Computed values

formation of RhH(CH3O)Cl(PF3)2 from RhCl(PF3)2 and CH3OH by gas-phase oxidative addition by PW6B95-D3(BJ)//ωB97X-D3(BJ) (remark: the same calculation in ωB97M-V missed its lab check on activation energies) → activation enthalpy at 298 K (from separated reactants, singlet path) 73.0 kJ/mol